| compound | system | functional | remark | effective coordination number of Gd | mean bond length of gadolinium atoms [Å] | effective coordination number of Zr | mean bond length of zirconium atoms [Å] | effective coordination number of O | mean bond length of oxygen atoms [Å] |
|---|---|---|---|---|---|---|---|---|---|
| tetragonal (P42/nmc) ZrO2 with Gd on 12.5% of the cation sites and compensating vacancies on 3.12% of the O sites | clamped to the polar phase's (001) plane at +2% biaxial strain, in its own lowest orientation, one quasi-random Zr28Gd4O62 cell | r2SCAN+rVV10 | the tetragonal cell is distorted, and is tetragonal only on average | 7.2 | 2.368 | 6.1 | 2.135 | 3.2 | 2.154 |